Task: estimate the HSE06 + spin-orbit coupling result for electrons in the conduction band of rhombohedral Bi2Ge2Te5 (space group #160).
Answer: thermoelectric power (TEP) at 600 K with doping of 1e+18 per cubic centimetre 6 μV/K

Task: estimate the DFT (r2SCAN) result for GaPO3S (space group P1) (at 300 K).
Answer: lattice thermal conductivity along the a axis within a single 100 nm grain 4.7 W m⁻¹ K⁻¹, single-grain lattice thermal conductivity κ_l (b axis, 100 nm grain) 4.9 W m⁻¹ K⁻¹ and intragranular κ_lat along the c axis (grain size 100 nm) 6.8 W m⁻¹ K⁻¹